Simulation summary

According to DFT (LDA), WReS₃Se (P3m1, No. 156) has a density of states within about 0.2 eV of the Fermi level of 0.408 states/eV per atom.
At the r²SCAN+rVV10 level, FeCl₂ (R-3m, No. 166) shows a density of states within about 0.2 eV of the Fermi level of 0.697 states/eV per atom, a mean Fermi velocity of 1.677 10⁵ m/s, a spin polarisation near the Fermi level of -100 % and a largest spin moment on one atom of 3.608 μB. Experiment gives FeCl2 (R-3m) an ordered moment of 4.4 μB (hexagonal, for Fe, neutron diffraction).
At the DFT (LDA) level, Ge₃C (P3m1, No. 156) shows a density of states within about 0.2 eV of the Fermi level of 0.117 states/eV per atom.
According to DFT-PBE, α-MoB has a density of states within about 0.2 eV of the Fermi level of 0.340 states/eV per atom.
According to DFT (LDA), VSnS4 (P-3m1) (remark: doubtful) has a density of states within about 0.2 eV of the Fermi level of 0.343 states/eV per atom and a spin polarisation near the Fermi level of 71.90 %.
At the LDA+SOC level, B2 AuCd (Pm-3m) (+0.8% biaxial strain in the (001) plane) shows a density of states within about 0.2 eV of the Fermi level of 0.241 states/eV per atom and a mean Fermi velocity of 14.82 10⁵ m/s.
At the DFT (LDA) level, TiNbAl₆ (C2/m, No. 12) shows a density of states within about 0.2 eV of the Fermi level of 0.330 states/eV per atom.
At the DFT-PBEsol level, θ-Ni₂Si (P = 15 GPa) shows a density of states within about 0.2 eV of the Fermi level of 0.521 states/eV per atom.
At the r²SCAN+SOC level, HgIn (R-3m, No. 166) ((0001) biaxial strain, ε∥ = +2.4%, ε⊥ = 0) shows a density of states within about 0.2 eV of the Fermi level of 0.444 states/eV per atom, a mean Fermi velocity of 12.26 10⁵ m/s and a mean in-plane stress, positive in tension of 1.416 GPa.
According to DFT-r2SCAN, IrRhPt₆ (P-6m2, No. 187) has a density of states within about 0.2 eV of the Fermi level of 1.748 states/eV per atom.
According to r²SCAN+rVV10, ScSn3Si4 (Pm-3m) (+1.5% biaxial strain in the (001) plane) has a density of states within about 0.2 eV of the Fermi level of 0.588 states/eV per atom.
According to DFT-PBE, AlTa (P3m1, No. 156) has a density of states within about 0.2 eV of the Fermi level of 0.725 states/eV per atom.